First-principles data

Within HISS, technetium on the titanium site in rutile titanium dioxide in P4₂/mnm (M_tot = 1 μ_B at q = +2, M_tot = 2 μ_B at q = +1) (remark: depends on the cell's size; the host also self-traps holes; such barriers missed their lab check, and real ones can be far lower) is found to have a classical hole capture barrier at charge +1 from the configuration coordinate diagram of 0.07 eV and an Eb (Marcus), hole capture, q = +1 of 0.05 eV. Within HSE, the silicon–vacancy complex (Si_Hf–V_O) in monoclinic hafnium oxide (O site, CN = 3 (Hf), d_avg = 2.08 Å, M = 1 μB (q = +1), 0 μB (q = 0), metastable at q = 0) (remark: one charge is never the lowest (negative U); the host also self-traps holes; such barriers missed their lab check, and real ones can be far lower) is found to have a classical hole capture barrier at charge 0 from the configuration coordinate diagram of 1.31 eV and an Eb (Marcus), hole capture, q = 0 of 1.65 eV. Ge on Hf's site in HfZrO4 in Pc (net spin 1 μB at charge +1 and 0 μB at charge 0) was studied in DD-r²SCAN (remark: the host also self-traps holes; from an extrapolated curve; such barriers missed their lab check, and real ones can be far lower), where its classical hole capture barrier at charge 0 from the configuration coordinate diagram equals 0.01 eV and its Eb (Marcus), hole capture, q = 0 equals 0.02 eV. The vacancy–hydrogen complex (V_C–Hᵢ) in 4H-silicon carbide (C(k) site, total magnetization 1 μ_B (q = 0) and 0 μ_B (q = -1)) was studied in DD-r²SCAN (remark: such barriers missed their lab check, and real ones can be far lower), where its classical electron-capture energy barrier from the crossing of the configuration-coordinate curves, initial charge 0 equals 0.05 eV and its electron capture barrier from Marcus theory (initial charge state 0) equals 0.03 eV. Ca on Ga's site next to a vacancy of Ga in β-Ga2O3 in C2/m (on the Ga site with 4 O neighbours at a mean 1.84 Å and the Ga site with 6 O neighbours at a mean 2.00 Å, net spin 1 μB at charge +1 and 2 μB at charge 0) was studied in DD-r²SCAN (remark: the same atoms are lower as another defect; the spin is unsure; may be a broken-symmetry spin state; the host also self-traps holes; from an extrapolated curve; such barriers missed their lab check, and real ones can be far lower), where its classical hole capture barrier at charge 0 from the configuration coordinate diagram equals 0.06 eV. The nitrogen–oxygen complex (Nᵢ–Oᵢ) in diamond cubic silicon in Fd3̄m (M_tot = 0 μ_B at q = +1, M_tot = 1 μ_B at q = 0) was studied in HSE (remark: one charge is never the lowest (negative U); one vibration describes it poorly; from an extrapolated curve; such barriers missed their lab check, and real ones can be far lower), where its classical electron-capture energy barrier from the crossing of the configuration-coordinate curves, initial charge +1 equals 0.19 eV. Oxygen on the nitrogen site in 2H-aluminum nitride (M_tot = 0 μ_B at q = +1, M_tot = 1 μ_B at q = 0) was studied in HSE (remark: one charge is never the lowest (negative U); from an extrapolated curve; such barriers missed their lab check, and real ones can be far lower), where its classical electron-capture energy barrier from the crossing of the configuration-coordinate curves, initial charge +1 equals 0.18 eV and its electron capture barrier from Marcus theory (initial charge state +1) equals 0.21 eV. The titanium–hydrogen complex (Ti_Si–Hᵢ) in beta-silicon nitride in P6₃/m (total magnetization (μB): 1 for q = 0, 0 for q = -1, metastable minimum for q = 0) was studied in r²SCAN (remark: a lower electronic state was found; one vibration describes it poorly; from an extrapolated curve; such barriers missed their lab check, and real ones can be far lower), where its classical hole capture barrier at charge -1 from the configuration coordinate diagram equals 0.05 eV. Cl on O's site in cubic Y2O3 in Ia-3 (net spin 1 μB at charge 0 and 2 μB at charge -1) was studied in HISS (remark: such barriers missed their lab check, and real ones can be far lower), where its classical electron-capture energy barrier from the crossing of the configuration-coordinate curves, initial charge 0 equals 0.12 eV.